Simulation summary

[r2SCAN+D3(BJ)] Bi2S3Sb2Te3 (P2/m) (remark: doubtful: the gap is so narrow that the bands may be inverted): CBM effective mass = 0.13 m_e
[DFT-r2SCAN] Ag2Se2SnTe (Cmc21) (remark: doubtful: the gap is so narrow that the bands may be inverted): CBM effective mass = 0.04 m_e
[DFT (LDA)] C13H12N2O2 (P-1), (001)-plane biaxial strain: +0.8%: CBM effective mass = 7.73 m_e
[TASK] Al4AsGaSb4 (Imm2), 4 GPa: CBM effective mass = 0.23 m_e
[WC] BaTiO3 (barium metatitanate) (Amm2), +5.4% shear deformation between [001] and [010]: CBM effective mass = 0.66 m_e [experimental value: unstrained BaTiO3 (P4mm): electron mass = 6.5 m_e]
[HISS] K2I3BrF2 (I4mm): CBM effective mass = 0.42 m_e
[DFT-PBEsol] C9Ca9SeTe2 (P-62m): CBM effective mass = 1.15 m_e
[TASK] KCaSbCl6 (P312) (remark: doubtful): CBM effective mass = 2.07 m_e